PBEsol predicts that cubic AlP (biaxially strained by -0.8% in the (110) plane) has a wavenumber of the lowest-lying optical phonon at the Brillouin zone centre (negative if imaginary) of 438.5 cm⁻¹, a mean phonon thermal conductivity κph at a temperature of 300 K of 85.06 W/(m K) and a Tr(κL)/3 at 300 K with zero isotopic mass variance of 85.06 W/(m K). Measurements on unstrained AlP (sphalerite, F-43m) find a thermal conductivity of 92 W/(m K) (300 K).